Calculated properties

With GGA-PBEsol, we obtain for MgTaRuCu (No. 216) a bulk modulus of 177 GPa.

Calculations on Ti$_{2}$Ru$_{4}$Ni$_{2}$Al$_{3}$Si (No. 107) ((001) in-plane biaxial strain of -2%) with r²SCAN yield a density of states within about 0.4 eV of the Fermi level of 0.357 states/eV per atom, an energy relative to the unstrained cell of 15.32 meV/atom and a mean in-plane stress, positive in tension of -9.312 GPa.